Simulation summary

PBEsol+DMFT gives GaNbO2 [#166] a maximum long-time d-shell magnetic moment in the paramagnetic phase of 0.091 μB, a max. instantaneous d moment of 1.535 μB and a m*/m_band of 1.083.

r2SCAN predicts that SrHg2InBi [C2/m] (+2% biaxial strain in the (010) plane, other dimensions held) (remark: doubtful) has a D(E) averaged from about 0.2 eV below to about 0.2 eV above E_F of 0.217 states/eV per atom.

GLLB-SC gives chalcopyrite InAgTe2 (ε_biax = +1% in the (100) plane) a calculated direct gap E_g,dir of 0.654 eV. Experiment gives unstrained InAgTe2 (I-42d) a smallest direct gap of 1.12 eV (300 K, absorption).

r2SCAN gives BiTiO3 [#167] a cell volume per atom of 12.1 Å^3/atom.

vdW-DF-cx gives ZrCu3NaSe2S2 [#35] an effective mass of electrons of 0.31 m₀.

LAK predicts that VTaSi [#129] has a D(E) averaged from about 0.2 eV below to about 0.2 eV above E_F of 0.531 states/eV per atom.

PET-OMat-S (machine-learned potential) predicts that In2Sc2YN5 [#139] has a G_Hill of 107.6 GPa, a Hill Young's modulus E_H of 264.8 GPa, a C11 of 329.4 GPa, a C12 of 60.59 GPa, a C13 of 104.2 GPa and a C33 of 277.8 GPa.

PBEsol predicts that Sb2Ga2PAs3 [#216] (remark: without LO-TO splitting) has a highest-frequency Γ mode without LO–TO splitting of 244 1/cm.

PBEsol+DMFT gives CuCaO2 [#65] (ε_biax = +1.5% in the (010) plane) a maximum long-time d-shell magnetic moment in the paramagnetic phase of 0.786 μB and a max. instantaneous d moment of 0.917 μB.

GAM predicts that SnRhIrSc3 [#139] has a heat of formation of -0.69 eV/atom.

PBEsol predicts that Ni8W [#139] (under uniaxial strain of -2.4% in the [100] direction) has a cell volume per atom of 10.7 Å^3/atom.

PBEsol predicts that SrCaSb [I4/mmm] has a heat of formation of -0.95 eV/atom.

r2SCAN+SOC predicts that Ni2CoTa [#123] has a D(E) averaged from about 0.2 eV below to about 0.2 eV above E_F of 0.214 states/eV per atom.

r2SCAN+D3(BJ) predicts that Mo3NbSe7Te [#156] (ε_biax = +2% in the (0001) plane) has a relative change in the (0001) interplanar spacing of -0.784 %.

EV93 gives C4O2Se4 [#14] (+1.5% biaxial strain parallel to (010), zero out-of-plane strain) an orientationally averaged effective hole mass (harmonic average) of 4.609 m₀.

r2SCAN+rVV10 predicts that CoRu2Nb [#25] has a D(E) averaged from about 0.2 eV below to about 0.2 eV above E_F of 1.020 states/eV per atom.